Calculated properties

RPBE run on Pt migration along the Σ5 (210)[001] symmetric tilt grain boundary in fcc Rh (remark: the same calculation in r2SCAN missed its lab check) finished: E_m of the substitutional Pt–Rh vacancy pair along [001] = 1.11 eV, E_m of the substitutional Pt–Rh vacancy pair along [1-20] = 1.32 eV, Pt interstitial/interstitialcy migration energy, [001] direction = 1.11 eV, Pt interstitial/interstitialcy migration energy, [1-20] direction = 1.39 eV
rev-vdW-DF2//r²SCAN+rVV10 run on (110)-oriented germanium in which every top surface atom carries one H atom, etch step (*Ge)(*GeH)2Ge(NH2) + HCl(g) → (*Ge)(*GeH)GeCl(NH2) + *GeH2 (HCl breaking the Ge-Ge chain bond), supercell cross-section 1.36 nm² (remark: not checked against measurements; a proton is already shared or passed in the adsorbed state) finished: pre-reaction adsorption energy (negative = favorable) = -0.68 eV
GGA-PBEsol run on O diffusion along the Σ3 (111)[1-10] symmetric tilt grain boundary in fcc Ir (remark: the same calculation in r2SCAN missed its lab check) finished: Q along [1-10] (formation + migration) = 2.60 eV, Q along [11-2] (formation + migration) = 2.60 eV, change in diffusion activation energy from bulk to boundary (direction of lowest activation energy) = -0.05 eV, activation energy in the easiest direction minus the bulk value, plus the segregation energy = -0.21 eV
RPBE//r²SCAN+rVV10 run on MnCl₂(10-14) slab, reaction Mn(acnac)2* → Mn vacancy + Mn(acnac)2(g) (acnac = 4-iminopent-2-en-2-olate) at a top Mn atom (originally bonded to 5 Cl), 1.58 nm^2 surface supercell (remark: not checked against measurements; a structure isn't fully relaxed; another spin state is close in energy) finished: ΔE_des of the etch product = -0.58 eV
DD-PBE0 on HSE06 geometries run on Hf1 O4 Zr1 in Pc, #7, Ti–Ga defect pair (TiHf–GaHf), polar orthorhombic, layer-by-layer Hf/Zr ordering on (001), defect charge 0, total spin 1/2, defect point group ≈ C1 (remark: a lower, rearranged state exists) finished: net spin magnetization summed over all Ga sites = 0.00 electrons, net spin magnetization summed over all Hf sites = 0.00 electrons, net spin magnetization summed over all O sites = 1.05 electrons, net spin magnetization summed over all Ti sites = -0.03 electrons, net spin magnetization summed over all Zr sites = -0.01 electrons
HSE run on rutile GeO₂ in P4₂/mnm, #136, Hg on the Ge site (HgGe), charge -1, spin 1/2, about D2h symmetry, nucleus: Ge with 6 O at 1.86 to 1.91 Å, 5.77 Å from the atom with the most spin, mean of 2 alike (remark: the isotropic part lacks core polarization) finished: germanium-73 hyperfine tensor eigenvalue closest to zero = 0.78 MHz, ⁷³Ge hyperfine principal value A_2 (ordered by magnitude) = 0.85 MHz, ⁷³Ge A-tensor eigenvalue of largest magnitude = 0.88 MHz
DD-r²SCAN run on beta-Si₃N₄, C–B defect pair (CSi–BSi), spin-polarized, total moment 0 μB at charge state -1 and 1 μB at charge state -2 (remark: the pair isn't bound at some charges; such values missed their lab check) finished: Franck–Condon shift d_FC in charge state -1, from the geometry of charge state -2 = 1.23 eV, S_HR in charge state -1, from the geometry of charge state -2 = 18, effective harmonic phonon energy of the q = -1 potential energy curve in the -1/-2 configuration coordinate diagram = 63 meV, effective harmonic phonon energy of the q = -2 potential energy curve in the -1/-2 configuration coordinate diagram = 45 meV, PL FWHM (0 K, hole capture, initial charge -2) = 0.44 eV
PBEsol on r²SCAN geometries run on excess Nb atom in non-crystalline Ta₇₅Si₂₅, largest interstitial voids as initial sites, relaxed, arithmetic mean over sites (remark: not checked against measurements; a learned potential made the glass) finished: solution energy with bulk niobium as the reference state = 1.25 eV
r²SCAN+rVV10 run on Si(111), with one OH on each top Si atom, band of the O-H stretch of OH bonded to Si (3 modes per cell) at the reacting site after the step O-H* + HfCl4 → O-HfCl3* + HCl, 1.2 nm² cell (remark: an idealized termination; the product may have lower forms) finished: intensity-weighted ⟨ν̃_harm⟩ = 3772 cm⁻¹, anharmonic frequency (Morse estimate) = 3583 cm⁻¹, ν̃_harm with H replaced by ²H = 2747 cm⁻¹
r²SCAN run on m-ZrO₂, Ni on the Zr site (NiZr), spin-polarized, total moment 2 μB at charge state 0 and 1 μB at charge state -1 (remark: the same atoms are lower as another defect; the spin is unsure; from an extrapolated curve; such barriers missed their lab check, and real ones can be far lower) finished: Marcus barrier for electron capture in charge state 0 = 2.07 eV
optB88-vdW//rev-vdW-DF2 run on the reaction Sc(Me-amd)3(g) + 3/2 [AlH(CH3)2]2(g) → Al3Sc(s) + 3 CH3CHNCH3(g) + 3/2 C2H4(g) + 3 HCN(g) + 3 H2(g) + 3 CH4(g), Me-amd: N,N'-dimethylacetamidinate (remark: this method missed its lab check, putting depositions too far uphill) finished: Gibbs free energy change at 300 °C for gaseous reactants and products each at 1 bar = -0.05 eV
LAK on r²SCAN+rVV10 geometries run on MoTe₂ (2H polytype, P63/mmc) containing 2.6×10²⁰ V atoms per cm³ on 2% of its Mo lattice sites, neutral dopants periodically arranged in the layered bulk, cell fixed to the undoped r2SCAN+rVV10 one, spin-orbit interaction omitted (remark: not checked against measurements) finished: hole Fermi energy E_v − E_F of the undoped host at equal hole density in the rigid-band approximation = 0.081 eV, rigid-band density of states at the Fermi level of the undoped host at the same hole concentration = 5.9e+21 per eV per cm³
r²SCAN run on amorphous In-Zn oxide (In:Zn = 5:1), Zn atom (bonded to 5 O; to 4 O without the defect; 2.72 Å from the defect) at an O vacancy holding two H (charge 0; as two H on metals; the missing O was bonded to 2 In and 1 Zn; nearest metals Zn at 2.0 Å, In at 2.2 Å, In at 2.5 Å, Zn at 2.7 Å and In at 3.5 Å) (remark: not checked against measurements; a learned potential made the glass; includes a lasting rearrangement of the glass; with the core hole its sign may differ) finished: initial-state Zn 1s core-level shift (CLS) from the mean Zn binding energy in the defect-free film = -0.04 eV, defect-induced initial-state shift in the Zn 1s binding energy of the same atom = 0.07 eV
optB88-vdW//rev-vdW-DF2 run on CH₃CH₂OH on Ru(0001) with 2.0 preadsorbed CH₂CHCHCH₂ per nm², cell cross-section 1.02 nm^2 (remark: the same calculation in rev-vdW-DF2 missed its lab check on clean surfaces; it binds differently on the clean surface) finished: adsorption energy relative to that on the clean surface (positive = destabilized) = 0.14 eV
rev-vdW-DF2//r²SCAN+rVV10 run on YF₃(010) slab, reaction Y(Me2amd)2* + F* + H(Me2amd)(g) → Y(Me2amd)3* + HF(g) (Me2amd = N,N'-dimethylacetamidinate) at a top Y atom (originally bonded to 8 F), 1.66 nm^2 surface supercell (remark: not checked against measurements; a state may be metastable) finished: energy of reaction for ligand uptake = 2.24 eV
rev-vdW-DF2 on r²SCAN+rVV10 geometries run on amorphous Si4O5N2, reaction Si-N + HCl → Si-Cl + H-N of one molecule with one Si-N bond, at the bond with the lowest transition state found (remark: barely checked against measurements; a learned potential made the glass; probably about 0.2 eV too low, to judge by coupled cluster on molecules; the attacked bond doesn't fully break) finished: activation energy relative to the molecule's lowest-energy state next to the bond = 0.07 eV
r²SCAN with half a core hole run on amorphous indium gallium zinc oxide with an atomic ratio of In:Ga:Zn = 1:3:2, O atom (neighbours Ga at 1.84 Å (which has 4 O), Ga at 1.88 Å (5 O), In at 2.17 Å (5 O)), pristine, quenched model 7, 1 eV broadening, energies calibrated against the measured ZnO peak (remark: not checked against measurements; a learned potential made the glass) finished: σ_peak (O K-edge absorption, 1st of 4 peaks) = 0.99 Mb, O K-edge XAS peak cross-section (peak 2 of 4) = 1.29 Mb, peak absorption cross section σ_peak at the oxygen K edge (3rd peak out of 4) = 0.84 Mb, O K-edge NEXAFS peak height (absolute cross section, 4th of 4 peaks) = 0.44 Mb
HSE run on Ga1 N1, Li–B defect pair (LiGa–BGa), total magnetization (μB): 1 for q = +1, 0 for q = 0, metastable minimum for q = +1 (remark: the same atoms are lower as another defect; such barriers missed their lab check, and real ones can be far lower) finished: classical thermal barrier for electron capture from the 1D configuration-coordinate model, starting charge state +1 = 1.35 eV
optB88-vdW//rev-vdW-DF2 run on SiH2CH3 adsorbed on Si-terminated tetragonal MoSi2(112) precovered with 6.5 CH3 per nm², 1.24 nm² cell (remark: the same calculation in rev-vdW-DF2 missed its lab check on clean surfaces; the surface itself rearranges; the layer has a lower arrangement that the search missed; may include a further rebuilding of the surface) finished: formation energy taking CH₄(g), SiH₄(g) and H₂(g) as reference states = 0.03 eV, adsorption energy relative to that on the clean surface (positive = destabilized) = 0.69 eV
collision-limit rate theory on ωB97M-V//ωB97X-D3(BJ) run on homogeneous gas-phase protolytic reaction between InCl₃ and CH₃CH₂OH producing In(CH₃CH₂O)Cl₂ and HCl (remark: this method missed its lab check on rates; no saddle was found, and the real rate may be far lower) finished: log10 rate constant (upper bound, cm3 molecule-1 s-1, 100 °C, high-P limit) = -20.6, log10 rate constant (upper bound, cm3 molecule-1 s-1, 200 °C, high-P limit) = -18.4, log10 rate constant (upper bound, cm3 molecule-1 s-1, 300 °C, high-P limit) = -16.9, log10 rate constant (upper bound, cm3 molecule-1 s-1, 400 °C, high-P limit) = -15.9
ωB97M-V/C-PCM//B3LYP-D4 run on breaking of the Zn-Te bond in a cluster model of ZnTe, Zn(OH)(H₂O)₂-TeH, on reaction with HBr in the aqueous phase, explicit solvation by 3 extra waters, 1 molar etchant in preassociated form, bond from metal to entering group formed first (remark: this method missed its lab check; includes the metal's uptake of water; the metal may hold too few waters) finished: ΔG(separated reactants → reactant complex) at 25 °C = -68.2 kJ/mol, Gibbs free energy change at 25 °C from the separated reactants to transition state 1 (Zn-Br bond-forming step) = -66.0 kJ/mol, G(intermediate) − G(separated reactants) at 25 °C (bond intact, new non-aqua ligand on the metal) = -87.0 kJ/mol, ΔG‡(TS2) with respect to the separated reactants for Zn–Te bond scission at 25 °C = -42.8 kJ/mol, Gibbs energy ΔG of the post-reactive complex relative to the reactants at infinite separation (25 °C) = -53.1 kJ/mol
HSE run on theta-Al₂O₃ in C2/m, #12, Si–Hf defect pair (SiAl–HfAl), charge +1, spin 1/2, on the Al site with 4 O at a mean 1.77 Å and the Al site with 6 O at a mean 1.93 Å, about Cs symmetry, nucleus: O with 1 Si at 1.63 Å and 2 Al at 1.97 Å, 3.4 Å from the atom with the most spin (remark: this charge is never the stable one) finished: oxygen-17 hyperfine interaction tensor eigenvalue closest to zero = -25.0 MHz, intermediate-magnitude principal value of the ¹⁷O hyperfine tensor = -25.1 MHz, ¹⁷O A-tensor eigenvalue of largest magnitude = -31.5 MHz, core contribution to the ¹⁷O Fermi contact term = 1.08 MHz
ωB97M-V/C-PCM//B3LYP-D4 run on Ge–Si bond oxidation in Ge(OH)F₂-SiH₃ (SiGe cluster model) by aqueous H₂O₂, stepwise oxidative pathway, 1 M etchant, 3 added explicit waters (remark: this method missed its lab check) finished: ΔG(separated reactants → reactant complex) at 25 °C = 12.6 kJ/mol, Gibbs energy of the first intermediate relative to the separated reactants (with the bond broken and nothing in its place, 25 °C) = -30.7 kJ/mol, Gibbs free energy of the second intermediate (bond cleaved, nothing in its place) relative to the separated reactants at 25 °C = -46.8 kJ/mol, Gibbs energy of the third transition state relative to the separated reactants (Si-O forms, Si-O breaks and 2 H transfers, 25 °C) = 24.0 kJ/mol, Gibbs free energy of INT3 relative to separated reactants (bond broken, nothing in its place, 25 °C) = -32.5 kJ/mol, fourth transition-state free energy with respect to infinitely separated reactants (2 hydrogen transfers, 25 °C) = -26.5 kJ/mol
RPBE//rev-vdW-DF2 run on surface dissociation step HCHO* + * → CH₂* + O* on Al/Ru-terminated RuAl(110) finished: intrinsic activation energy of the surface step, from the adsorbed reactant = 0.77 eV, apparent activation energy relative to the gas-phase reactant = -0.13 eV